1. PtCuAg [P3m1]: r²SCAN average QTAIM charge of Pt -0.30 e, average QTAIM charge of Cu 0.24 e, average QTAIM charge of Ag 0.06 e
2. LiLaPaN3 (lithium lanthanum protactinium nitride) [Cmcm, orthorhombic]: r2SCAN shifted to the HSE06 gap+SOC real part of the refractive index for E ∥ a at 589 nm 3.08, real part of the refractive index for E ∥ b at 589 nm 2.84, index of refraction for c-polarized light (589 nm) 2.72
3. Br6CeSe4 [P-1, triclinic]: r2SCAN+rVV10 electron effective mass m* 11.00 mₑ
4. Cs3PrPm2S6 (cesium praseodymium promethium sulfide) [C2/m, monoclinic]: r2SCAN+rVV10 average volume per atom 30.7 Å³ per atom